Calculated properties

formula  system  functional  effective coordination number of Zn  mean bond distance of Zn to its bonded neighbours [Å]  effective coordination number of Mg  mean bond distance of Mg to its bonded neighbours [Å]  effective coordination number of In  mean bond distance of In to its bonded neighbours [Å]
layered hexagonal Zn0.67Mg0.33O, held flat, with In substituted on 4.17% of cation sites and 2.08% of cation sites left vacant for charge compensation  zero stress, one Zn29Mg16In2O48 special quasirandom structure (SQS)  r2SCAN+rVV10  4.6  2.036  4.7  2.027  4.8  2.108